Relaxed structures from a DFT study of the reaction O-H* + GaI3 → O-GaI2* + HI (first ligand exchange) on hydroxylated β-Ga2O3(010), with 5.8 terminal OH and 5.8 bridging OH per nm²

They can include metastable forms and reference structures, such as a clean host or a free molecule. Learned potentials proposed many of the starting structures, and made any amorphous part.

A slab (Ga49H31I2O88), relaxed in r2SCAN+rVV10 with the first 64 atoms held:
170
Lattice="11.595 0 0 -2.9132 11.8541 0 0 0 27.5" pbc="T T F"
H 0.086 2.013 6
H 5.876 2.017 6.003
H 3.481 5.823 6.08
H 9.279 5.826 6.08
H 0.776 6.104 6.14
H 6.575 6.106 6.142
H 3.143 9.469 6.338
H 8.938 9.467 6.337
O 2.661 6.245 6.365
O 8.458 6.245 6.366
O -0.102 5.953 6.536
O 5.697 5.956 6.537
O 2.764 10.25 6.752
O 8.56 10.249 6.751
O -0.211 1.915 6.909
O 5.583 1.913 6.912
H -0.789 7.461 7.334
H 5.008 7.463 7.335
H 4.661 0.448 7.402
H 10.461 0.448 7.402
H -1.98 11.414 7.382
H 3.818 11.414 7.382
H 4.384 3.201 7.571
H 10.173 3.206 7.567
Ga 0.117 4.928 8.009
Ga 5.914 4.929 8.009
Ga 2.827 6.977 7.999
Ga 8.624 6.977 8
O 1.466 0.061 8.066
O 7.263 0.061 8.067
O -1.32 7.886 8.054
O 4.477 7.888 8.054
O 1.3 11.826 8.139
O 7.098 11.827 8.137
O 1.547 3.789 8.156
O 7.344 3.789 8.156
O 4.306 3.982 8.152
O 10.102 3.982 8.155
O 1.374 8.075 8.207
O 7.172 8.075 8.207
Ga 1.709 9.922 8.244
Ga 7.506 9.922 8.243
Ga 1.116 1.959 8.26
Ga 6.912 1.959 8.261
Ga 2.921 4.041 9.534
Ga 8.717 4.042 9.535
Ga 4.236 1.048 9.645
Ga 10.034 1.049 9.644
O 2.686 2.036 9.598
O 8.483 2.036 9.598
O 0.06 5.902 9.586
O 5.857 5.903 9.587
O 2.857 5.961 9.554
O 8.654 5.961 9.555
Ga -0.029 7.827 9.558
Ga 5.768 7.827 9.558
O 0.17 9.835 9.603
O 5.967 9.835 9.604
Ga -1.381 10.825 9.586
Ga 4.416 10.825 9.586
O 2.834 9.941 9.747
O 8.632 9.941 9.747
O 0.026 1.931 9.768
O 5.823 1.93 9.769
O 4.15 3.99 11.046
O -1.282 7.884 11.045
O 1.538 3.855 11.129
O 7.335 3.852 11.136
O 9.941 3.978 11.059
Ga -0.047 4.842 11.076
Ga 5.765 4.855 11.092
Ga 2.901 7.001 11.071
Ga 8.702 7.012 11.063
O 4.508 7.878 11.051
O 1.336 8.013 11.138
O 7.125 8.007 11.136
O -1.403 11.816 11.148
O 4.277 0.048 11.19
O 10.072 0.045 11.184
Ga 1.328 1.872 11.213
Ga 7.119 1.876 11.222
Ga 1.558 9.993 11.216
Ga 7.341 9.987 11.205
O 4.396 11.817 11.155
Ga 2.97 4.055 12.545
O 2.766 2.056 12.638
Ga 8.769 4.052 12.589
O 0.055 5.897 12.584
O 5.834 5.889 12.617
O 2.833 5.981 12.602
O 8.619 5.967 12.572
Ga -0.097 7.813 12.567
Ga 5.673 7.805 12.575
O 0.108 9.799 12.649
O 5.897 9.795 12.637
Ga 4.351 1.07 12.732
Ga 10.139 1.069 12.719
O 0.155 1.934 12.736
O 8.566 2.062 12.655
O 2.719 9.934 12.748
O 8.511 9.931 12.73
Ga -1.469 10.793 12.684
Ga 4.329 10.813 12.71
O 5.967 1.927 12.75
O 4.242 3.983 13.995
O 10.037 4.034 14.044
O -1.383 7.851 14.014
Ga 0.034 4.891 14.114
Ga 8.64 6.948 14.113
Ga 2.849 6.999 14.141
O 4.431 7.876 14.095
O 7.092 7.948 14.137
O 10.09 0.045 14.242
Ga 1.403 1.879 14.217
Ga 7.244 1.901 14.246
O 1.582 3.881 14.152
O 7.42 3.918 14.185
Ga 5.839 4.863 14.159
O 1.266 7.961 14.179
Ga 1.455 9.968 14.239
Ga 7.25 9.983 14.208
O -1.415 11.813 14.22
O 4.295 0.044 14.262
O 4.382 11.827 14.254
Ga 3.124 3.981 15.461
Ga 5.719 7.816 15.507
Ga -0.307 7.867 15.547
O 5.853 9.708 15.542
O 5.859 2.02 15.635
O 2.781 2.13 15.588
O 8.637 2.161 15.614
Ga 8.955 4.033 15.632
O 5.599 5.898 15.637
O 0.048 9.717 15.612
O 2.734 5.891 15.654
O 8.6 5.943 15.667
O 0.147 5.959 15.663
O 2.761 9.86 15.734
O 8.548 9.89 15.733
Ga 10.041 1.019 15.823
Ga 4.257 1.063 15.815
O 0.113 1.924 15.766
Ga -1.407 10.813 15.775
Ga 4.402 10.787 15.794
H 1.79 5.961 15.941
H -0.416 5.385 16.339
H 0.684 1.498 16.449
H 9.109 6.449 16.371
H 7.992 10.301 16.439
H 6.216 2.368 16.469
H 2.237 10.21 16.485
H -0.655 3.49 16.862
O 10.362 4.264 16.862
O 4.169 4.011 17.036
O -1.4 7.547 17
O 1.504 0.001 17.267
O 4.455 0.054 17.298
O 7.312 11.806 17.275
O 5.915 7.539 17.368
H -1.834 8.313 17.383
O 4.569 11.563 17.407
Ga 5.297 5.627 17.496
H 6.431 11.685 17.676
H 0.687 11.792 17.737
H 6.638 0.005 17.771
H 3.694 3.752 17.836
H -2.228 11.721 17.766
H 5.583 8.18 18.007
I 7.278 4.177 18.29
I 3.602 6.277 19.349

A slab (Ga49H31I2O88), relaxed in r2SCAN+rVV10 with the first 64 atoms held:
170
Lattice="11.595 0 0 -2.9132 11.8541 0 0 0 27.5" pbc="T T F"
H 0.086 2.013 6
H 5.876 2.017 6.003
H 3.481 5.823 6.08
H 9.279 5.826 6.08
H 0.776 6.104 6.14
H 6.575 6.106 6.142
H 3.143 9.469 6.338
H 8.938 9.467 6.337
O 2.661 6.245 6.366
O 8.458 6.245 6.366
O -0.102 5.953 6.536
O 5.697 5.956 6.538
O 2.764 10.25 6.752
O 8.56 10.249 6.75
O -0.211 1.915 6.909
O 5.583 1.913 6.912
H -0.789 7.461 7.334
H 5.008 7.463 7.335
H 4.661 0.448 7.402
H 10.461 0.448 7.402
H -1.98 11.414 7.382
H 3.818 11.414 7.382
H 4.384 3.201 7.571
H 10.173 3.206 7.567
Ga 0.117 4.928 8.009
Ga 5.914 4.929 8.009
Ga 2.827 6.977 7.999
Ga 8.624 6.977 8
O 1.466 0.061 8.066
O 7.262 0.062 8.067
O -1.32 7.886 8.054
O 4.476 7.888 8.054
O 1.3 11.826 8.138
O 7.098 11.827 8.137
O 1.547 3.789 8.156
O 7.344 3.789 8.156
O 4.306 3.982 8.152
O 10.102 3.982 8.155
O 1.374 8.075 8.206
O 7.172 8.075 8.206
Ga 1.709 9.922 8.244
Ga 7.506 9.922 8.244
Ga 1.116 1.959 8.26
Ga 6.912 1.959 8.261
Ga 2.921 4.041 9.534
Ga 8.717 4.042 9.535
Ga 4.236 1.048 9.644
Ga 10.034 1.049 9.644
O 2.686 2.036 9.598
O 8.483 2.036 9.598
O 0.06 5.902 9.586
O 5.857 5.903 9.587
O 2.857 5.961 9.554
O 8.654 5.961 9.554
Ga -0.03 7.827 9.558
Ga 5.768 7.827 9.558
O 0.17 9.834 9.603
O 5.967 9.835 9.604
Ga -1.381 10.825 9.586
Ga 4.416 10.825 9.586
O 2.834 9.941 9.747
O 8.632 9.941 9.747
O 0.026 1.931 9.768
O 5.823 1.93 9.769
O 4.151 3.988 11.045
O -1.284 7.883 11.044
O 1.539 3.854 11.128
O 7.334 3.853 11.135
O 9.939 3.976 11.061
Ga -0.045 4.835 11.067
Ga 5.764 4.855 11.091
Ga 2.9 7 11.071
Ga 8.701 7.013 11.062
O 4.507 7.878 11.05
O 1.335 8.013 11.137
O 7.126 8.009 11.136
O 4.278 0.048 11.189
O 10.071 0.047 11.186
Ga 1.329 1.868 11.218
Ga 7.12 1.875 11.22
Ga 1.555 9.994 11.213
Ga 7.344 9.99 11.209
O -1.402 11.812 11.155
O 4.395 11.816 11.155
Ga 2.971 4.048 12.544
O 2.765 2.059 12.643
Ga 8.762 4.052 12.585
O 0.053 5.895 12.571
O 5.835 5.893 12.614
O 2.831 5.975 12.599
O 8.616 5.967 12.572
Ga -0.1 7.814 12.562
Ga 5.675 7.809 12.572
O 0.103 9.799 12.649
O 5.897 9.792 12.638
Ga 4.345 1.07 12.731
Ga 10.142 1.075 12.722
O 0.159 1.934 12.731
O 5.962 1.93 12.744
O 8.564 2.067 12.658
O 2.717 9.929 12.744
O 8.513 9.934 12.736
Ga -1.47 10.804 12.704
Ga 4.329 10.807 12.707
O 4.246 3.99 13.994
O -1.381 7.833 14.016
O 10.027 4.054 14.056
Ga 0.038 4.883 14.087
Ga 8.636 6.944 14.115
Ga 2.851 6.994 14.135
O 4.433 7.869 14.092
O 7.093 7.946 14.143
O 10.07 0.045 14.238
Ga 1.387 1.876 14.249
Ga 7.219 1.894 14.241
O 1.586 3.884 14.161
O 7.415 3.926 14.18
Ga 5.837 4.874 14.159
O 1.266 7.947 14.173
Ga 1.456 9.968 14.232
Ga 7.257 9.989 14.218
O -1.437 11.819 14.25
O 4.284 0.043 14.258
O 4.367 11.822 14.25
Ga 3.137 3.973 15.463
Ga 5.713 7.823 15.506
Ga -0.296 7.88 15.537
O 5.85 9.708 15.543
O 0.018 1.956 15.646
O 5.831 2.029 15.625
O 2.778 2.135 15.603
O 8.58 2.155 15.621
Ga 8.925 4.016 15.611
O 5.623 5.9 15.648
O 0.164 5.952 15.641
O 0.052 9.715 15.584
O 2.759 5.892 15.66
O 8.609 5.936 15.675
O 2.759 9.849 15.728
O 8.549 9.903 15.728
Ga 4.238 1.047 15.823
Ga 10.002 1.02 15.819
Ga -1.4 10.818 15.813
Ga 4.396 10.783 15.793
H 1.819 5.962 15.95
H -0.076 2.766 16.189
H -0.359 5.431 16.324
H 9.118 6.442 16.375
H 6.23 2.297 16.468
H 2.234 10.222 16.47
H 8.009 10.298 16.456
O 10.421 4.087 16.804
O 4.183 4.024 17.042
O -1.343 7.518 17.014
O 4.486 0.038 17.296
O 7.308 11.829 17.272
O 5.84 7.549 17.376
O -1.211 11.559 17.436
O 4.538 11.566 17.404
Ga 5.275 5.64 17.5
H -1.679 8.282 17.491
H 0.887 0.126 17.735
H 10.169 4.145 17.731
H 0.706 11.733 17.709
H 6.439 11.691 17.688
H 3.717 3.739 17.839
H 3.674 11.814 17.761
H 5.513 8.192 18.016
I 7.281 4.192 18.324
I 3.635 6.202 19.435

A slab (Ga49H32I3O88), relaxed in r2SCAN+rVV10 with the first 64 atoms held:
172
Lattice="11.595 0 0 -2.9132 11.8541 0 0 0 27.5" pbc="T T F"
H 0.086 2.013 6
H 5.876 2.017 6.003
H 3.481 5.823 6.08
H 9.279 5.826 6.08
H 0.776 6.104 6.14
H 6.575 6.106 6.142
H 3.143 9.469 6.338
H 8.938 9.467 6.337
O 2.661 6.245 6.365
O 8.458 6.245 6.366
O -0.102 5.953 6.536
O 5.697 5.956 6.537
O 2.764 10.25 6.752
O 8.56 10.249 6.751
O -0.211 1.915 6.909
O 5.583 1.913 6.912
H -0.789 7.461 7.334
H 5.008 7.463 7.335
H 4.661 0.448 7.402
H 10.461 0.448 7.402
H -1.98 11.414 7.382
H 3.818 11.414 7.382
H 4.384 3.201 7.571
H 10.173 3.206 7.567
Ga 0.117 4.928 8.009
Ga 5.914 4.929 8.009
Ga 2.827 6.977 7.999
Ga 8.624 6.977 8
O 1.466 0.061 8.066
O 7.263 0.061 8.067
O -1.32 7.886 8.054
O 4.477 7.888 8.054
O 1.3 11.826 8.139
O 7.098 11.827 8.137
O 1.547 3.789 8.156
O 7.344 3.789 8.156
O 4.306 3.982 8.152
O 10.102 3.982 8.155
O 1.374 8.075 8.207
O 7.172 8.075 8.207
Ga 1.709 9.922 8.244
Ga 7.506 9.922 8.243
Ga 1.116 1.959 8.26
Ga 6.912 1.959 8.261
Ga 2.921 4.041 9.534
Ga 8.717 4.042 9.535
Ga 4.236 1.048 9.645
Ga 10.034 1.049 9.644
O 2.686 2.036 9.598
O 8.483 2.036 9.598
O 0.06 5.902 9.586
O 5.857 5.903 9.587
O 2.857 5.961 9.554
O 8.654 5.961 9.555
Ga -0.029 7.827 9.558
Ga 5.768 7.827 9.558
O 0.17 9.835 9.603
O 5.967 9.835 9.604
Ga -1.381 10.825 9.586
Ga 4.416 10.825 9.586
O 2.834 9.941 9.747
O 8.632 9.941 9.747
O 0.026 1.931 9.768
O 5.823 1.93 9.769
O 4.152 3.978 11.043
O 9.946 3.984 11.049
O -1.292 7.879 11.04
O 4.504 7.886 11.045
O 1.541 3.845 11.13
O 7.337 3.854 11.134
Ga -0.035 4.839 11.07
Ga 5.76 4.843 11.074
Ga 2.899 7.006 11.066
Ga 8.693 7.006 11.072
O 1.331 8.013 11.141
O 7.126 8.017 11.14
O 4.28 0.044 11.188
O 10.068 0.051 11.191
Ga 1.329 1.864 11.218
Ga 7.126 1.872 11.221
Ga 1.551 9.99 11.216
Ga 7.347 9.995 11.211
O -1.399 11.81 11.157
O 4.394 11.815 11.156
Ga 2.983 4.032 12.554
Ga 8.777 4.052 12.563
O 0.061 5.902 12.572
O 5.842 5.913 12.574
O 2.824 5.956 12.579
O 8.611 5.97 12.594
Ga -0.126 7.816 12.565
Ga 5.669 7.827 12.572
O 0.096 9.793 12.649
Ga 4.358 1.058 12.734
Ga 10.142 1.069 12.737
O 0.169 1.916 12.737
O 5.967 1.929 12.739
O 2.779 2.049 12.653
O 8.568 2.072 12.658
O 5.889 9.801 12.651
O 8.505 9.941 12.742
Ga -1.473 10.808 12.712
Ga 4.319 10.814 12.71
O 2.712 9.929 12.755
O 4.295 4.009 13.986
O 10.08 4.021 13.999
O -1.402 7.846 14.022
O 1.637 3.89 14.149
Ga 0.086 4.882 14.087
Ga 5.869 4.918 14.102
Ga 2.812 6.945 14.116
Ga 8.607 6.965 14.14
O 4.394 7.841 14.055
O 7.42 3.931 14.183
O 1.269 7.945 14.181
O 7.046 7.946 14.168
Ga 1.448 9.95 14.24
Ga 7.249 9.974 14.23
O 4.354 11.84 14.246
O 4.279 0.019 14.253
O 10.056 0.042 14.261
Ga 1.403 1.885 14.251
Ga 7.202 1.911 14.259
O -1.43 11.82 14.261
Ga 3.22 3.951 15.501
Ga 9.008 4.002 15.523
Ga -0.293 7.844 15.54
O 0.015 1.985 15.623
O 5.811 1.965 15.633
O 2.78 2.141 15.63
O 8.585 2.175 15.616
O 2.801 5.826 15.63
O 0.091 5.944 15.603
O 5.822 5.983 15.644
Ga 5.554 7.868 15.55
O 0.053 9.691 15.58
O 5.83 9.71 15.573
O 8.633 5.895 15.677
O 8.548 9.88 15.715
Ga 4.213 1.011 15.821
Ga 10.006 1.032 15.839
O 2.76 9.915 15.813
Ga -1.401 10.791 15.809
Ga 4.415 10.856 15.809
H -0.003 2.736 16.241
H 5.752 2.741 16.223
H 5.388 5.412 16.34
H -0.369 5.457 16.33
H 3.217 6.311 16.369
H 9.139 6.398 16.376
H 8.025 10.259 16.46
H 2.216 10.408 16.496
H 3.443 8.532 16.672
O 4.576 4.04 16.813
O 10.32 4.055 16.876
O 4.084 7.819 16.92
O -1.332 7.522 17.034
O 1.543 11.802 17.258
O 7.397 11.849 17.281
O -1.219 11.523 17.435
O 4.67 11.717 17.355
H -1.619 8.298 17.524
H 0.861 0.044 17.748
H 4.298 4.155 17.735
H 0.681 11.636 17.68
H 6.546 11.689 17.723
H 6.754 0.149 17.758
H 10.02 4.098 17.788
I 7.002 7.79 18.484
Ga 4.468 7.787 18.815
I 3.563 5.595 19.737
I 3.308 9.698 19.916

A slab (Ga49H32I3O88), relaxed in r2SCAN+rVV10 with the first 64 atoms held:
172
Lattice="11.595 0 0 -2.9132 11.8541 0 0 0 27.5" pbc="T T F"
H 0.086 2.013 6
H 5.876 2.017 6.003
H 3.481 5.823 6.08
H 9.279 5.826 6.08
H 0.776 6.104 6.14
H 6.575 6.106 6.142
H 3.143 9.469 6.338
H 8.938 9.467 6.337
O 2.661 6.245 6.365
O 8.458 6.245 6.366
O -0.102 5.953 6.536
O 5.697 5.956 6.537
O 2.764 10.25 6.752
O 8.56 10.249 6.751
O -0.211 1.915 6.909
O 5.583 1.913 6.912
H -0.789 7.461 7.334
H 5.008 7.463 7.335
H 4.661 0.448 7.402
H 10.461 0.448 7.402
H -1.98 11.414 7.382
H 3.818 11.414 7.382
H 4.384 3.201 7.571
H 10.173 3.206 7.567
Ga 0.117 4.928 8.009
Ga 5.914 4.929 8.009
Ga 2.827 6.977 7.999
Ga 8.624 6.977 8
O 1.466 0.061 8.066
O 7.263 0.061 8.067
O -1.32 7.886 8.054
O 4.477 7.888 8.054
O 1.3 11.826 8.139
O 7.098 11.827 8.137
O 1.547 3.789 8.156
O 7.344 3.789 8.156
O 4.306 3.982 8.152
O 10.102 3.982 8.155
O 1.374 8.075 8.207
O 7.172 8.075 8.207
Ga 1.709 9.922 8.244
Ga 7.506 9.922 8.243
Ga 1.116 1.959 8.26
Ga 6.912 1.959 8.261
Ga 2.921 4.041 9.534
Ga 8.717 4.042 9.535
Ga 4.236 1.048 9.645
Ga 10.034 1.049 9.644
O 2.686 2.036 9.598
O 8.483 2.036 9.598
O 0.06 5.902 9.586
O 5.857 5.903 9.587
O 2.857 5.961 9.554
O 8.654 5.961 9.555
Ga -0.029 7.827 9.558
Ga 5.768 7.827 9.558
O 0.17 9.835 9.603
O 5.967 9.835 9.604
Ga -1.381 10.825 9.586
Ga 4.416 10.825 9.586
O 2.834 9.941 9.747
O 8.632 9.941 9.747
O 0.026 1.931 9.768
O 5.823 1.93 9.769
O 4.146 3.989 11.049
O -1.287 7.88 11.043
O 1.542 3.853 11.131
O 7.335 3.852 11.132
O 9.945 3.974 11.052
Ga -0.041 4.837 11.07
Ga 5.761 4.844 11.074
Ga 2.897 6.995 11.077
Ga 8.698 7.01 11.065
O 4.503 7.878 11.052
O 1.334 8.01 11.136
O 7.126 8.012 11.138
O 4.281 0.046 11.19
O 10.068 0.049 11.186
Ga 1.333 1.867 11.217
Ga 7.121 1.872 11.223
Ga 1.556 9.991 11.215
Ga 7.343 9.993 11.206
O -1.4 11.811 11.155
O 4.395 11.815 11.157
O 2.769 2.053 12.647
Ga 2.969 4.044 12.557
Ga 8.774 4.044 12.569
O 0.057 5.894 12.575
O 5.84 5.905 12.583
O 2.834 5.976 12.614
O 8.615 5.958 12.575
Ga -0.106 7.811 12.564
Ga 5.67 7.82 12.57
O 0.101 9.795 12.644
O 5.89 9.795 12.64
Ga 4.348 1.064 12.737
Ga 10.142 1.082 12.72
O 0.165 1.93 12.732
O 5.961 1.93 12.742
O 8.563 2.069 12.658
O 2.721 9.917 12.746
O 8.506 9.943 12.734
Ga -1.469 10.804 12.706
Ga 4.321 10.815 12.712
O 4.263 3.99 13.993
O 10.062 4.033 14.023
O -1.391 7.849 14.013
Ga 0.073 4.89 14.103
Ga 5.847 4.875 14.093
Ga 8.643 6.938 14.119
O 4.444 7.832 14.118
O 7.096 7.94 14.143
O 10.058 0.062 14.243
O 1.616 3.885 14.164
O 7.415 3.919 14.175
Ga 2.833 6.991 14.151
O 1.26 7.943 14.167
Ga 1.445 9.952 14.233
Ga 7.255 10.006 14.211
O 4.273 0.021 14.252
Ga 1.389 1.874 14.25
Ga 7.196 1.901 14.263
O -1.442 11.812 14.255
O 4.348 11.834 14.256
Ga 3.175 3.934 15.5
Ga 5.738 7.829 15.507
Ga -0.305 7.851 15.546
O 5.832 9.724 15.511
O 0.003 1.971 15.639
O 5.803 1.965 15.635
O 2.761 2.111 15.614
O 8.562 2.173 15.637
Ga 8.976 4.01 15.552
O 2.828 5.847 15.633
O 5.772 5.915 15.63
O 0.101 5.955 15.624
O 0.043 9.691 15.583
O 8.609 5.908 15.67
O 2.75 9.839 15.73
O 8.524 9.913 15.731
Ga 4.208 1 15.833
Ga 9.987 1.035 15.825
Ga -1.405 10.795 15.812
Ga 4.373 10.79 15.791
H -0.029 2.735 16.243
H 5.809 2.69 16.283
H 5.313 5.368 16.326
H -0.385 5.459 16.333
H 9.112 6.417 16.374
H 7.999 10.36 16.442
H 2.872 6.227 16.528
H 2.223 10.223 16.47
O 4.46 3.999 16.855
O 10.325 4.065 16.87
O -1.386 7.519 17.013
O 1.548 11.81 17.279
O 7.305 11.818 17.261
O 6.082 7.915 17.385
O -1.226 11.527 17.439
O 4.582 11.502 17.426
H -1.717 8.282 17.496
H 6.17 8.855 17.603
H 0.686 11.657 17.705
H 6.434 11.693 17.683
H 0.866 0.073 17.751
H 4.165 4.104 17.766
H 10.006 4.2 17.769
H 3.753 11.848 17.781
I 7.208 4.742 18.858
Ga 5.901 6.92 19.011
I 3.351 6.569 19.1
I 6.769 8.565 20.681

A slab (Ga49H32I3O88), relaxed in r2SCAN+rVV10 with the first 64 atoms held:
172
Lattice="11.595 0 0 -2.9132 11.8541 0 0 0 27.5" pbc="T T F"
H 0.086 2.013 6
H 5.876 2.017 6.003
H 3.481 5.823 6.08
H 9.279 5.826 6.08
H 0.776 6.104 6.14
H 6.575 6.106 6.142
H 3.143 9.469 6.338
H 8.938 9.467 6.337
O 2.661 6.245 6.366
O 8.458 6.245 6.366
O -0.102 5.953 6.536
O 5.697 5.956 6.538
O 2.764 10.25 6.752
O 8.56 10.249 6.75
O -0.211 1.915 6.909
O 5.583 1.913 6.912
H -0.789 7.461 7.334
H 5.008 7.463 7.335
H 4.661 0.448 7.402
H 10.461 0.448 7.402
H -1.98 11.414 7.382
H 3.818 11.414 7.382
H 4.384 3.201 7.571
H 10.173 3.206 7.567
Ga 0.117 4.928 8.009
Ga 5.914 4.929 8.009
Ga 2.827 6.977 7.999
Ga 8.624 6.977 8
O 1.466 0.061 8.066
O 7.262 0.062 8.067
O -1.32 7.886 8.054
O 4.476 7.888 8.054
O 1.3 11.826 8.138
O 7.098 11.827 8.137
O 1.547 3.789 8.156
O 7.344 3.789 8.156
O 4.306 3.982 8.152
O 10.102 3.982 8.155
O 1.374 8.075 8.206
O 7.172 8.075 8.206
Ga 1.709 9.922 8.244
Ga 7.506 9.922 8.244
Ga 1.116 1.959 8.26
Ga 6.912 1.959 8.261
Ga 2.921 4.041 9.534
Ga 8.717 4.042 9.535
Ga 4.236 1.048 9.644
Ga 10.034 1.049 9.644
O 2.686 2.036 9.598
O 8.483 2.036 9.598
O 0.06 5.902 9.586
O 5.857 5.903 9.587
O 2.857 5.961 9.554
O 8.654 5.961 9.554
Ga -0.03 7.827 9.558
Ga 5.768 7.827 9.558
O 0.17 9.834 9.603
O 5.967 9.835 9.604
Ga -1.381 10.825 9.586
Ga 4.416 10.825 9.586
O 2.834 9.941 9.747
O 8.632 9.941 9.747
O 0.026 1.931 9.768
O 5.823 1.93 9.769
O 4.152 3.978 11.043
O 9.946 3.985 11.05
O -1.292 7.878 11.041
O 4.504 7.886 11.044
O 1.541 3.845 11.13
O 7.338 3.854 11.134
Ga -0.034 4.839 11.07
Ga 5.76 4.843 11.074
Ga 2.899 7.006 11.066
Ga 8.693 7.005 11.072
O 1.331 8.013 11.141
O 7.126 8.017 11.139
O 4.28 0.043 11.188
O 10.069 0.051 11.191
Ga 1.329 1.864 11.218
Ga 7.126 1.872 11.22
Ga 1.551 9.99 11.216
Ga 7.347 9.995 11.211
O -1.399 11.81 11.157
O 4.394 11.815 11.155
Ga 2.983 4.032 12.554
Ga 8.777 4.053 12.564
O 0.061 5.902 12.573
O 5.842 5.913 12.574
O 2.824 5.956 12.579
O 8.61 5.97 12.594
Ga -0.125 7.815 12.565
Ga 5.67 7.827 12.571
O 0.096 9.792 12.649
Ga 4.358 1.058 12.733
Ga 10.142 1.07 12.737
O 0.169 1.916 12.737
O 5.967 1.928 12.739
O 2.779 2.049 12.653
O 8.568 2.072 12.657
O 5.889 9.801 12.65
O 8.506 9.941 12.742
Ga -1.473 10.808 12.711
Ga 4.32 10.814 12.709
O 2.712 9.93 12.754
O 4.296 4.008 13.985
O 10.08 4.021 14
O -1.402 7.846 14.023
O 1.638 3.89 14.149
Ga 0.086 4.881 14.089
Ga 5.869 4.919 14.103
Ga 2.813 6.945 14.116
Ga 8.606 6.966 14.141
O 4.393 7.843 14.052
Ga 1.404 1.884 14.25
O 7.42 3.931 14.182
O 1.27 7.945 14.182
O 7.045 7.946 14.167
Ga 1.447 9.951 14.239
Ga 7.249 9.975 14.229
O 4.356 11.84 14.245
O 4.279 0.019 14.252
O 10.057 0.043 14.262
Ga 7.203 1.911 14.257
O -1.43 11.819 14.261
Ga 3.222 3.951 15.501
Ga 9.009 4.002 15.525
Ga -0.293 7.844 15.542
Ga 5.551 7.87 15.547
O 0.015 1.985 15.621
O 5.812 1.963 15.632
O 2.78 2.141 15.63
O 8.586 2.175 15.615
O 2.803 5.825 15.63
O 0.093 5.944 15.605
O 5.819 5.984 15.643
O 0.053 9.691 15.58
O 5.831 9.712 15.572
O 8.632 5.896 15.677
O 8.549 9.877 15.714
Ga 4.213 1.011 15.82
Ga 10.007 1.034 15.84
O 2.759 9.919 15.811
Ga -1.402 10.791 15.809
Ga 4.417 10.858 15.808
H 0.009 2.729 16.248
H 5.756 2.737 16.225
H 5.387 5.411 16.339
H -0.361 5.458 16.336
H 3.211 6.31 16.373
H 9.138 6.397 16.377
H 8.025 10.251 16.46
H 2.215 10.413 16.494
H 3.439 8.543 16.661
O 4.579 4.037 16.811
O 10.315 4.055 16.882
O 4.08 7.831 16.913
O -1.331 7.523 17.036
O 1.542 11.8 17.257
O 7.399 11.853 17.283
O -1.222 11.52 17.437
O 4.67 11.717 17.355
H -1.614 8.298 17.529
H 0.856 0.04 17.748
H 4.299 4.16 17.731
H 0.68 11.633 17.68
H 6.548 11.692 17.726
H 6.755 0.144 17.761
H 10.009 4.107 17.792
I 6.987 7.772 18.498
Ga 4.451 7.79 18.809
I 3.476 5.606 19.684
I 3.318 9.706 19.928
